Calculated properties

Q: What does PBE+D3(BJ) give for ordered GaTe0.5Se0.5 in #8?
A: The average spacing between neighboring layers is 7.184 Å.

Q: What does r²SCAN+D3(BJ) give for Ga4TeSe3 in Cm?
A: The average spacing between neighboring layers is 8.175 Å.

Q: What does PBE+D3(BJ) give for SnSSe in #12?
A: The average spacing between neighboring layers is 5.915 Å.

Q: What does PBE+D3(BJ) give for HfZrNbTe6 in #8?
A: The average spacing between neighboring layers is 6.541 Å.

Task: estimate the PBE+D3(BJ) result for MoSeTe in #11.
Answer: average spacing between neighboring layers 6.596 Å

Q: What does PBE+D3(BJ) give for ordered Cd0.5Hg0.5Br2 in #12?
A: The average spacing between neighboring layers is 6.285 Å.

Task: estimate the rVV10 result for ZnWO4 in #15.
Answer: average spacing between neighboring layers 6.343 Å

Q: What does r²SCAN+D3(BJ) give for ordered PtS0.25Se1.75 in #6?
A: The average spacing between neighboring layers is 5.221 Å.

Task: estimate the r²SCAN+D3(BJ) result for tolbachite (CuCl2) in C2/m (remark: doubtful: a missing or small moment may come from starting with too little spin, or none).
Answer: average spacing between neighboring layers 5.594 Å

Task: estimate the PBE+D3(BJ) result for ordered Hf0.5Zr0.5Se2 in #11.
Answer: average spacing between neighboring layers 6.050 Å

Q: What does PBE+D3(BJ) give for GeP in #12?
A: The average spacing between neighboring layers is 5.973 Å.

Task: estimate the PBE+D3(BJ) result for HfSSe in #10.
Answer: average spacing between neighboring layers 5.955 Å